Simulation summary

Calculations on Ba₂BiO₆Ta (space group R3̄, #148) with HSEsol yield an average volume per atom of 15.3 Å³/atom.